Formula & Space group & System & Theory & Calculated lowest direct bandgap [eV] \\
\hline
Pb$_{2}$Sn$_{2}$HgS$_{5}$ & Cm & +0.5% biaxial strain in the (001) plane & HSEsol & 0.983 \\
Ga$_{7}$AlSe$_{5}$S$_{3}$ & P3m1 & at 3 GPa & DD-r2SCANH & 2.508 \\